Simulation summary

With HSE06, we obtain for N_Si at a Si dangling-bond site backed by three Si atoms near the Si(001)/Si2N2O interface (at a depth of 1.0 Å in the Si from interface 2) (remark: one site in one model; not checked against measurements) a passivation reaction energy (negative if exothermic) exchanging atoms with N2 molecules and Si (Fermi level at mid-gap of Si) of 0.25 eV.